Calculated properties

Pb₂Si₃Ge₃ (Cm, #8) was studied in LDA (remark: doubtful: it includes the strain energy of another functional's geometry), where its energy of mixing from PbSi3 and PbGe3 in the C2/m structure equals 14.90 meV/atom.